First-principles data

## orthorhombic Co6Pt2FeNi (space group Amm2)
PBEsol results
density of states N(E) averaged over approximately EF ± 0.2 eV: 0.940 states/eV per atom
spin polarisation in the vicinity of the Fermi level: -54.38 %
largest local magnetic moment (spin contribution): 2.706 Bohr magnetons

## orthorhombic Hf4Zr2FeAs2 (space group Amm2)
r2SCAN+SOC results
density of states N(E) averaged over approximately EF ± 0.2 eV: 0.782 states/eV per atom

## rhombohedral ZrIrNiSn (space group R3m), [11-20] axis strained uniaxially by -1.2%
TASK results
density of states N(E) averaged over approximately EF ± 0.2 eV: 0.598 states/eV per atom
average Fermi velocity: 3.995 10⁵ m/s

## cubic CoCuP (space group F-43m), with the lattice vectors of CoCuAs
PBEsol results
density of states N(E) averaged over approximately EF ± 0.2 eV: 0.929 states/eV per atom
average Fermi velocity: 4.024 10⁵ m/s
Hill shear modulus: 46.29 GPa
Young's modulus E in the Hill approximation: 119.7 GPa
C11: 147.2 GPa
C12: 70.91 GPa

## tetragonal Ta7Mo (space group I4/mmm), ε_biax = +1% in the (001) plane
r²SCAN results
density of states N(E) averaged over approximately EF ± 0.2 eV: 1.143 states/eV per atom
direction-averaged in-plane stress σip (positive for tension): 2.224 GPa

## monoclinic Ti6Si2BC (space group C2/m)
PBEsol results
density of states N(E) averaged over approximately EF ± 0.2 eV: 0.653 states/eV per atom

## rhombohedral Zr2IrCo3 (space group R-3m)
r²SCAN results
density of states N(E) averaged over approximately EF ± 0.2 eV: 1.136 states/eV per atom

## tetragonal CoAg2AuIn2 (space group P-4m2), with the lattice vectors of CoPd2AuIn2
r²SCAN results
density of states N(E) averaged over approximately EF ± 0.2 eV: 0.399 states/eV per atom

## orthorhombic PtPdGe2 (space group Pmn2_1)
PBEsol results
density of states N(E) averaged over approximately EF ± 0.2 eV: 0.257 states/eV per atom

## hexagonal NiSe
r2SCAN+SOC results
density of states N(E) averaged over approximately EF ± 0.2 eV: 0.570 states/eV per atom

## monoclinic Zr2W3Ni (space group C2), at a pressure of 8 GPa
WC results
density of states N(E) averaged over approximately EF ± 0.2 eV: 0.973 states/eV per atom

## monoclinic HgPb2SnTe4 (space group P2/m)
PBEsol results
density of states N(E) averaged over approximately EF ± 0.2 eV: 0.257 states/eV per atom

## Zr3Au (space group P4/mmm)
r²SCAN results
density of states N(E) averaged over approximately EF ± 0.2 eV: 0.732 states/eV per atom
average Fermi velocity: 2.943 10⁵ m/s

## cubic Cu3AsS4 (space group P-43m)
SCAN results
density of states N(E) averaged over approximately EF ± 0.2 eV: 0.284 states/eV per atom

## AlB2-type TiB2, under +3.38% shear between [1-100] and [11-20]
HLE17 results
density of states N(E) averaged over approximately EF ± 0.2 eV: 0.149 states/eV per atom

## tetragonal IrNi4 (space group I4/mmm)
TASK results
density of states N(E) averaged over approximately EF ± 0.2 eV: 1.319 states/eV per atom
spin polarisation in the vicinity of the Fermi level: -62.85 %
largest local magnetic moment (spin contribution): 0.779 Bohr magnetons

## tetragonal WNb5Al2 (space group P-4m2), with the lattice vectors of WMo5Al2
HSE06 results
density of states N(E) averaged over approximately EF ± 0.2 eV: 0.844 states/eV per atom

## rhombohedral MoCo (space group R-3m)
WC results
remark: not the ground state
density of states N(E) averaged over approximately EF ± 0.2 eV: 1.266 states/eV per atom
average Fermi velocity: 4.079 10⁵ m/s
spin polarisation in the vicinity of the Fermi level: -6.53 %
largest local magnetic moment (spin contribution): 0.681 Bohr magnetons

## LaAu2Li2 (space group I4/mmm)
WC results
density of states N(E) averaged over approximately EF ± 0.2 eV: 0.485 states/eV per atom

## hexagonal ordered TiP0.5Sb0.5 (space group P6_3/mmc), [11-20] axis strained uniaxially by -1%
LDA+SOC results
density of states N(E) averaged over approximately EF ± 0.2 eV: 0.336 states/eV per atom
E_strained − E_unstrained: 0.854 meV/atom
uniaxial stress (tension positive): -1.567 GPa

## hexagonal ScTiN (space group P-6m2), at a pressure of 10 GPa
WC results
remark: doubtful: the average over energy may be far from the value at the Fermi level itself, and can even change the other way
density of states N(E) averaged over approximately EF ± 0.2 eV: 0.442 states/eV per atom

## orthorhombic CaMn2O3 (space group Cmmm), with the lattice vectors of CaCu2O3
r2SCAN+rVV10 results
density of states N(E) averaged over approximately EF ± 0.2 eV: 0.291 states/eV per atom
spin polarisation in the vicinity of the Fermi level: -13.87 %
largest local magnetic moment (spin contribution): 3.204 Bohr magnetons

## cubic Ir7Sn (space group Fm-3m)
PBEsol results
density of states N(E) averaged over approximately EF ± 0.2 eV: 0.798 states/eV per atom

## trigonal CoPtPd2Si5 (space group P3m1), [0001] axis strained uniaxially by +3%
AM05 results
density of states N(E) averaged over approximately EF ± 0.2 eV: 0.363 states/eV per atom